r2SCAN+rVV10 gives bare m-HfO2(001) with adsorbed BCl3 (non-dissociative adsorption, θ = 0.95 nm⁻²) (remark: the surface is metastable, as it has a lower form; at best metastable, as a reacted form is lower in r2SCAN+rVV10; a bond of the surface opens) a distortion energy of the surface on adsorption of 1.62 eV, an E_def(adsorbate) of 2.83 eV, an interaction energy between the deformed adsorbate and the deformed surface of -7.48 eV, an E_ads,nl (nonlocal dispersion part of the adsorption energy) of -0.48 eV, a ZPE change on adsorption of 0.03 eV and a harmonic wavenumber of the highest-frequency adsorbate mode of 1135 1/cm.

LAK with a full core hole on r2SCAN geometries gives an O atom (neighbours Zn at 1.99 Å (which has 4 O), In at 2.01 Å (5 O), In at 2.18 Å (6 O); 3.32 Å from the defect) at an O vacancy (charge 0; the missing O was bonded to 1 In and 3 Zn; nearest metals Zn at 1.6 Å, In at 1.7 Å, Zn at 1.8 Å, Zn at 2.8 Å and Zn at 3.3 Å) in amorphous InGaZnO4 (1 eV broadening, energy scale calibrated to ZnO's measured peak) (remark: not checked against measurements; a learned potential made the glass; includes a lasting rearrangement of the glass) an absolute height of the 1st of 4 peaks in the oxygen K-edge absorption spectrum of 1.06 Mb, a σ_abs at O K-edge peak 2 of 4 of 0.61 Mb, an O K-edge absorption cross section at the 3rd of 4 peaks of 0.62 Mb and an O K-edge absorption cross section at the 4th of 4 peaks of 0.53 Mb.

DD-PBE0 on r2SCAN geometries gives an extra Mo atom in amorphous Nb2O5 (charge +5, Fermi level at mid-gap, mean over cells' lowest sites) (remark: not checked against measurements; a learned potential made the glass) a solution energy referenced to the isolated Mo atom of -10.89 eV.

HSE06 gives Ge_Hf in HfZrO4 (hafnium zirconate) (Pc, No. 7) (polar orthorhombic phase, Hf and Zr in alternate (001) planes, charge -1, spin 1/2, about C1 symmetry, nucleus: Zr with 7 O at 2.06 to 2.29 Å, 3.45 Å from the atom with the most spin) (remark: this charge is never the stable one; the isotropic part lacks core polarization) an anisotropic component (A∥ − A_iso)/2 of the ⁹¹Zr hyperfine tensor of -0.70 MHz.

r2SCAN gives interstitial W in W (Im-3m) (W-W dumbbell on W's site, oriented about ⟨1-22⟩) (remark: not checked against measurements) an E_form of 10.71 eV.

LAK on r2SCAN geometries predicts that the 4H polytype of SiC (P6₃mc) in which arsenic occupies 1.56% of the carbon sites (7.6×10²⁰ dopants per cm³) (periodic neutral impurity centers of 3m symmetry, hexagonal site with a first shell of 4 Si, pristine r2SCAN lattice vectors, non-SOC calculation) (remark: the same calculation in HSE06 missed its lab check; another form is close in energy, and other methods may prefer it) has a calculated shift in band-gap energy when the undoped host is given as many electrons, balanced by a uniform positive background charge of -0.019 eV, a m*_opt (undoped host + jellium, same electron concentration) of 0.432 m₀ and an unscreened plasma energy ħω_p of the undoped host at the same electron density in jellium of 1.55 eV.

PBEsol + Boltzmann transport with a constant mean free path predicts that Cd3Sc (P63/mmc, No. 194) (r2SCAN-relaxed structure) (remark: the same calculation in r2SCAN missed its lab check; the mean Hall coefficient's sign depends on the scattering that is assumed) has an ordinary Hall coefficient R_0 at 295 K in a weak field parallel to a (negative for electron-like carriers) of -1.41 ×10⁻¹⁰ m³/C, an ordinary Hall resistivity per unit field ρ_H/B at 295 K for weak B along c (negative for electron-like conduction) of 6.59 ×10⁻¹⁰ m³/C and an ordinary ⟨R_H⟩ (295 K, B → 0, orientation average) of 1.26 ×10⁻¹⁰ m³/C.

rev-vdW-DF2 predicts that the (11-21) face of TaSi2 (tantalum disilicide) (P6422, No. 181) (outer planes as cut: Si/TaSi/TaSi2/TaSi at depths of 0.0/0.1/0.4/0.8 Å) (remark: not checked against measurements) has a surface energy of 2.18 J m⁻².